Calculated properties

Crystal & Space group & Method & Remark & Bulk modulus [GPa] \\
\hline
orthorhombic Mo₄Rh₃Pt & Fmm2, orthorhombic & SevenNet-l3i5 (machine-learned potential) & - & 258 \\
cubic HfAuGa & F4̄3m, cubic & DFT-HSE06 & - & 136 \\
tetragonal Sr₂AgMg & P4/mmm, tetragonal & MACE-MPA-0 (machine-learned potential) & - & 22 \\
W3TaSi8 & P4/mmm & DFT-PBEsol & - & 222 \\
Nb3CN2 & P-62m & DFT-PBEsol & - & 320 \\
hexagonal Sr₂Ag₈ZnHg & P6̄m2, hexagonal & PET-OMat-S (machine-learned potential) & - & 56 \\
tetragonal Cs₂ZrBr₅I & I4mm, tetragonal & DFT-PBEsol & - & 11 \\
trigonal Mo₂W₇ & P3̄m1, trigonal & DFT-PBEsol & - & 314 \\
monoclinic InGa₃As₃N & Pm, monoclinic & PET-OMAD-S (machine-learned potential) & - & 75 \\
hexagonal Mn₃SnGe₂ & P6/mmm, hexagonal & DFT-PBEsol & - & 143 \\
monoclinic Hg₆S₂Te₃Se & Cm, monoclinic & Stillinger-Weber (force field) & - & 49 \\
monoclinic Pb₃CdTe₄ & C2/m, monoclinic & DFT (LDA) & - & 51 \\
cubic Zr₃In & Pm3̄n, cubic & DFT-PBEsol & - & 106 \\
Ba10CaLa & I4/mmm & DFT-PBEsol & - & 11 \\
tetragonal BaZnGa₂Si & I4̄m2, tetragonal & SevenNet-0 (machine-learned potential) & - & 46 \\
Pt4Se3S5 & Pm & BEEF-vdW & doubtful: it relaxed to a cell whose proportions differ from the given one's by over 8% & 26 \\
orthorhombic Y₂GaSi₂ & Immm, orthorhombic & DFT-PBEsol & - & 89 \\
tetragonal Ag₂ZnSnTe₄ & I4̄2m, tetragonal & PET-OMat-S (machine-learned potential) & - & 38 \\
tetragonal YRu₂Ga₂B & P4/mmm, tetragonal & DFT-PBEsol & - & 165 \\
tetragonal Zn₄Bi₂IBr & I4̄, tetragonal & PET-OMAD-S (machine-learned potential) & - & 29 \\
trigonal HfTi₂Cu₃ & P3̄m1, trigonal & DFT-PBEsol & - & 140 \\
BaSrCu2Ga2 & P-3m1 & DFT-PBEsol & - & 43 \\
YTaGe & P4/nmm & PET-OMat-S (machine-learned potential) & - & 98 \\
tetragonal Cs₂MgSiTe₄ & I4̄2m, tetragonal & PET-OMat-S (machine-learned potential) & - & 15 \\